First-principles data

clean (0001) facet of Ru, reaction [C2H3O2]* + HfCp2Cl2 → Cl* + [C2H3O2]Hf(C5H5)2Cl* (HfCp2Cl2 = dichlorobis(cyclopentadienyl)hafnium) at a full inhibitor layer of acetic acid (bound by AcOH → C2H3O2* + ½ H2; 7.6 per nm²), surface cell area 1.57 nm² / optB88-vdW//r2SCAN+rVV10 (remark: not checked against measurements; from a constrained structure, not a true saddle) / transition-state energy (relative to the separated reactants): 3.41 eV / activation barrier (from the adsorbed state): 4.01 eV
amorphous SiO2 with 4.1×10¹⁴ OH/cm², reaction O-H* + CoCp2 → O-Co(C5H5)* + CpH (CoCp2 = bis(cyclopentadienyl)cobalt) at a full inhibitor layer of acetic acid (bound by AcOH + OH* → C2H3O2* + H2O; 3.4 per nm²), less one molecule per cell,, surface cell area 1.45 nm² / rev-vdW-DF2//r2SCAN+rVV10 (remark: not checked against measurements; one patch of a glass that a learned potential made; the slab has a lower form) / transition-state energy (relative to the separated reactants): 1.07 eV / activation barrier (from the adsorbed state): 1.64 eV / shift of the transition-state energy by the inhibitor (inhibited less uninhibited surface, each at its best site): 1.12 eV / reaction energy (from the separated reactants to the adsorbed products): 0.13 eV
clean (110) facet of W, reaction [C5H14NSi]* + AlCl3 → Cl* + [C5H14NSi]AlCl2* at a full inhibitor layer of (dimethylamino)trimethylsilane (bound by SiMe3(NMe2) → SiC5H14N* + ½ H2; 2.0 per nm²), surface cell area 1.48 nm² / optB88-vdW//r2SCAN+rVV10 (remark: not checked against measurements; a higher saddle may lie on the way; from a constrained structure, not a true saddle) / transition-state energy (relative to the separated reactants): 0.48 eV / activation barrier (from the adsorbed state): 2.02 eV
NH2/NH-terminated amorphous Si3N4 (4.3 NH2/nm², 4.3 NH/nm²), reaction [C7H5O2]* + MoCl5 → Cl* + [C7H5O2]MoCl4 at a full inhibitor layer of benzoic acid (bound by PhCOOH + NH2* → C7H5O2* + NH3; 4.3 per nm²), less one molecule per cell,, surface cell area 1.16 nm² / optB88-vdW//r2SCAN+rVV10 (remark: not checked against measurements; its edge-sharing tetrahedra may be unusually reactive; one patch of a glass that a learned potential made; the slab has a lower form) / transition-state energy (relative to the separated reactants): 1.27 eV / activation barrier (from the adsorbed state): 2.12 eV / reaction energy (from the separated reactants to the adsorbed products): -0.46 eV / reaction energy (from the separated reactants to the separated products): 0.34 eV
amorphous Al2O3 with 7.2 OH per nm², reaction [C6H4N3]* + MoCl5 → Cl* + [C6H4N3]MoCl4 at a full inhibitor layer of benzotriazole (bound by benzotriazole + OH* → C6H4N3* + H2O; 3.6 per nm²), 1.11 nm² cell / optB88-vdW//r2SCAN+rVV10 (remark: not checked against measurements; from a constrained structure, not a true saddle; one patch of a glass that a learned potential made; the slab has a lower form) / transition-state energy (relative to the separated reactants): 1.41 eV / activation barrier (from the adsorbed state): 2.16 eV